[r2SCAN on r2SCAN+rVV10 geometries] freestanding HfO2 membrane with (010) faces and 6 cation layers, derived from the polar oIII polymorph (Pca2_1), polar axis: c, adsorbed HF: 1 per face, cell area: 26 Å² (remark: not checked against measurements): surface energy (mean of both faces, relative to the crystal and free HF at 0 K) = 0.56 J/m2, energy relative to the bulk monoclinic (P21/c) phase and free HF at 0 K = 216.0 meV per cation, energy of the crystal that it was cut from relative to the bulk monoclinic (P21/c) phase = 61.7 meV per cation, energy change from the bare film (per HF taken up, negative if favorable) = -2.492 eV
[one-shot HSE06 on r2SCAN+rVV10 orbitals and geometries] unsupported (100) nanosheet comprising 6 cationic layers of antipolar Pbca-ZrO2, orientation given for a 10.1 × 5.3 × 5.1 Å bulk cell, each surface carrying 1 adsorbed H2O per 27 Å² (remark: the same calculation in r2SCAN+rVV10 missed its lab check): surface energy (mean of both faces, relative to the crystal and free H2O at 0 K) = 0.76 J/m2, energy change from the bare film (per H2O taken up, negative if favorable) = -1.656 eV
[r2SCAN+rVV10] freestanding Hf0.5Zr0.5O2 membrane with (110) faces and 8 cation layers, derived from the polar oIII polymorph (Pca2_1), polar c axis, alternating Hf and Zr planes, 2×1 supercell, clean surfaces (remark: not checked against measurements): surface energy (mean of both faces) = 1.96 J/m2, energy relative to the bulk monoclinic (P21/c) phase = 602.9 meV per cation, energy of the crystal that it was cut from relative to the bulk monoclinic (P21/c) phase = 39.3 meV per cation, magnitude of the difference between its faces' vacuum levels = 0.00 eV